Simulation summary

r²SCAN gives mercury cadmium telluride (HgCd3Te4) [P-43m, #215] a r2SCAN high-frequency relative permittivity of 8.77. r²SCAN gives CNSOF5 [Pnma] a r2SCAN high-frequency relative permittivity of 2.06. r²SCAN predicts that Cd5TeS4 [I-4m2] has a r2SCAN high-frequency relative permittivity of 6.04. r²SCAN gives barium strontium lanthanum oxide (BaSrLa4O8) [Pmc2_1, #26] a r2SCAN high-frequency relative permittivity of 4.19. r²SCAN gives MoTeSe [P-3m1, #164] a r2SCAN high-frequency relative permittivity of 14.41. r²SCAN predicts that La2Si3O9 [P-1] has a r2SCAN high-frequency relative permittivity of 2.83. r²SCAN predicts that Zn8In7Al8SbO32 [C2/m, #12] has a r2SCAN high-frequency relative permittivity of 3.93. r²SCAN predicts that Mg28HgCd2ZnO32 [I4/mmm] has a r2SCAN high-frequency relative permittivity of 3.31. r²SCAN predicts that InSbTe3 [R3m, #160] has a r2SCAN high-frequency relative permittivity of 23.85. r²SCAN predicts that BaThN2 [R-3m] has a r2SCAN high-frequency relative permittivity of 8.54. r²SCAN predicts that CuGaTeSe [I2_12_12_1, #24] has a r2SCAN high-frequency relative permittivity of 10.75. r²SCAN gives HgGe2O5 [P-1] a r2SCAN high-frequency relative permittivity of 4.29. r²SCAN gives thallium(III) fluoride [Pnma, #62] a r2SCAN high-frequency relative permittivity of 3.46. r²SCAN gives AgZn2BO4 [I-42m] a r2SCAN high-frequency relative permittivity of 4.31. r²SCAN gives Cu2MgSiSe4 [Pmn2_1, #31] a r2SCAN high-frequency relative permittivity of 7.04. r²SCAN predicts that Ag2HgSiTe2S2 [C2, #5] has a r2SCAN high-frequency relative permittivity of 8.84.